Formula  System  Theory  Remark  Vertical transition level relative to the valence band maximum of Si0.75Ge0.25, q = -1 → -2 [eV]  E_relax after vertical transition (-1 → -2) [eV]  Vertical transition level relative to the valence band maximum of Si0.75Ge0.25, q = -2 → -1 [eV]  E_relax after vertical transition (-2 → -1) [eV]  1D configuration coordinate offset ΔQ, charge states -1/-2 [amu^½ Å]
Cu on Si's site near the interface of pseudomorphic Si0.75Ge0.25 on Si(001)  2.0 Å into the Si from interface 1, at a site bonded to 4 Si  HSE06  one site in one model  0.79  0.11  0.57  0.12  1.9